SrPtIrO₆ (space group P312)
functional: r2SCAN
in-plane (ab) hole effective mass: 2.4 m_e
hole mass parallel to the c-axis: 16 m_e

dimanganese trisulfate (Mn₂(SO₄)₃) (space group P2₁/c)
functional: r2SCAN+U
effective mass of holes at 18° to the bc-plane normal: 2.6 m_e
hole effective mass at 18 degrees from the crystallographic c direction: 4.9 m_e
effective mass of holes in the b direction: 11 m_e

Ba₄In₂Te₂Se₅ (space group P4/mbm)
functional: r2SCAN+rVV10
in-plane (ab) hole effective mass: 0.94 m_e
hole mass parallel to the c-axis: 3.9 m_e

Tl₂HfSi₂O₇ (space group P2₁/m)
functional: r2SCAN
a-axis hole effective mass: 1.2 m_e
effective mass of holes in the b direction: 1.7 m_e
mh* (⊥ ab plane): 20 m_e